According to GFN1-xTB (tight binding), 2H-Ge (biaxial ε_∥ = -1.2%, (0001) plane) has a lowest zone-center optical phonon frequency (negative if imaginary) of 46.98 cm^-1.

According to PET-OMat-S (machine-learned potential), anti-NiAs-type NNb (+1% (0001) biaxial strain, out-of-plane dimension fixed) has a lowest zone-center optical phonon frequency (negative if imaginary) of 173.2 cm^-1.

According to LDA, anatase-type O₂Sn has a lowest zone-center optical phonon frequency (negative if imaginary) of 148.2 cm^-1.

According to PET-OMat-S (machine-learned potential), Ga₄Na [I4/mmm] (+1% uniaxial deformation along [001]) has a lowest zone-center optical phonon frequency (negative if imaginary) of 58.49 cm^-1.

According to PET-MAD-S 1.6 (machine-learned potential), cubic perovskite BaMoO₃ [Pm3̄m] (pressurized to 2 GPa) has a lowest zone-center optical phonon frequency (negative if imaginary) of 148.8 cm^-1.

At the GFN1-xTB (tight binding) level, Al3PAs2 [I-4m2] shows a lowest zone-center optical phonon frequency (negative if imaginary) of 62.27 cm^-1.

According to revPBE, a sheet of ReSSe has a lowest zone-center optical phonon frequency (negative if imaginary) of 150.0 cm^-1.

At the PBE level, vacancy-ordered double perovskite Br₆PtRb₂ [Fm3̄m] shows a lowest zone-center optical phonon frequency (negative if imaginary) of 15.27 cm^-1 and a birefringence Δn (n_e − n_o) of 0.000.

According to PBEsol, BaS₂Sn [P2₁/c] (+1% uniaxial deformation along [010]) has a lowest zone-center optical phonon frequency (negative if imaginary) of 22.14 cm^-1, an average high-frequency dielectric constant of 7.722 and a directionally averaged long-wavelength refractive index of 2.779.

At the MACE-MPA-0 (machine-learned potential) level, In3PAsSb [Cm] shows a lowest zone-center optical phonon frequency (negative if imaginary) of 39.18 cm^-1.

According to revPBE, InO₆RbZr₂ [I4̄2m] has a lowest zone-center optical phonon frequency (negative if imaginary) of -133.1 cm^-1.

At the PBE+D3(BJ) level, AlB₅N₃P₃ [Amm2] shows a lowest zone-center optical phonon frequency (negative if imaginary) of -250.2 cm^-1.